According to r2SCAN, a stack with a mixed oxide of ytterbium (75%) and lanthanum (25%) between amorphous SiO₂ and amorphous HfO₂ (remark: a learned potential made the glass) has a ΔVT of -0.510 V, an additional thickness of 2.58 Å and a formation energy per cation from the crystalline oxide of -0.014 eV. At the r2SCAN level, a stack with a mixed oxide of tin (75%) and dysprosium (25%) between amorphous SiO₂ and amorphous HfO₂ (remark: a learned potential made the glass) shows a ΔVT of -0.060 V, an additional thickness of 2.73 Å and a formation energy per cation from the crystalline oxide of 0.493 eV. According to r2SCAN, amorphous SiO2/HfO2 with an oxide layer of 50% Ga and 50% Sn (remark: a learned potential made the glass) has a ΔVT of 0.035 V, an additional thickness of 2.43 Å and a formation energy per cation from the crystalline oxide of 0.567 eV. At the r2SCAN level, a stack with a mixed oxide of phosphorus (75%) and zirconium (25%) between amorphous SiO₂ and amorphous HfO₂ (remark: a learned potential made the glass) shows a ΔVT of -0.471 V, an additional thickness of 3.62 Å and a formation energy per cation from the crystalline oxide of -0.534 eV. At the r2SCAN level, a stack with a mixed oxide of aluminum (50%) and terbium (50%) between amorphous SiO₂ and amorphous HfO₂ (remark: a learned potential made the glass) shows a ΔVT of -0.133 V, an additional thickness of 2.29 Å and a formation energy per cation from the crystalline oxide of 0.155 eV. According to r2SCAN, a stack with a mixed oxide of dysprosium (75%) and bismuth (25%) between amorphous SiO₂ and amorphous HfO₂ (remark: a learned potential made the glass) has a ΔVT of -0.392 V, an additional thickness of 2.65 Å and a formation energy per cation from the crystalline oxide of -0.156 eV. At the r2SCAN level, amorphous SiO2/HfO2 with an oxide layer of 75% Ba and 25% Be (remark: a learned potential made the glass) shows a ΔVT of -1.16 V, an additional thickness of 2.60 Å and a formation energy per cation from the crystalline oxide of -1.17 eV. At the r2SCAN level, a stack with a mixed oxide of dysprosium (75%) and tantalum (25%) between amorphous SiO₂ and amorphous HfO₂ (remark: a learned potential made the glass) shows a ΔVT of -0.302 V, an additional thickness of 2.72 Å and a formation energy per cation from the crystalline oxide of -0.086 eV. According to r2SCAN, amorphous SiO2/HfO2 with an oxide layer of 50% B and 50% Y (remark: a learned potential made the glass) has a ΔVT of -0.194 V, an additional thickness of 2.34 Å and a formation energy per cation from the crystalline oxide of -0.055 eV. According to r2SCAN, amorphous SiO2/HfO2 with an oxide layer of 75% La and 25% Sr (remark: a learned potential made the glass) has a ΔVT of -0.816 V, an additional thickness of 2.83 Å and a formation energy per cation from the crystalline oxide of -0.701 eV. According to r2SCAN, a stack with a mixed oxide of barium (50%) and calcium (50%) between amorphous SiO₂ and amorphous HfO₂ (remark: a learned potential made the glass) has a ΔVT of -1.09 V, an additional thickness of 2.57 Å and a formation energy per cation from the crystalline oxide of -1.10 eV. According to r2SCAN, amorphous SiO2/HfO2 with an oxide layer of 75% Sn and 25% Ce (remark: a learned potential made the glass) has a ΔVT of -0.170 V, an additional thickness of 2.84 Å and a formation energy per cation from the crystalline oxide of 0.749 eV. At the r2SCAN level, amorphous SiO2/HfO2 with an oxide layer of 75% Y and 25% Zr (remark: a learned potential made the glass) shows a ΔVT of -0.306 V, an additional thickness of 2.59 Å and a formation energy per cation from the crystalline oxide of 0.037 eV. At the r2SCAN level, a stack with a mixed oxide of boron (50%) and lutetium (50%) between amorphous SiO₂ and amorphous HfO₂ (remark: a learned potential made the glass) shows a ΔVT of -0.141 V, an additional thickness of 2.31 Å and a formation energy per cation from the crystalline oxide of 0.162 eV. At the r2SCAN level, amorphous SiO2/HfO2 with an oxide layer of 75% La and 25% Be (remark: a learned potential made the glass) shows a ΔVT of -0.588 V, an additional thickness of 2.47 Å and a formation energy per cation from the crystalline oxide of -0.285 eV. At the r2SCAN level, amorphous SiO2/HfO2 with an oxide layer of 75% Pr and 25% Sc (remark: a learned potential made the glass) shows a ΔVT of -0.651 V, an additional thickness of 2.61 Å and a formation energy per cation from the crystalline oxide of -0.322 eV.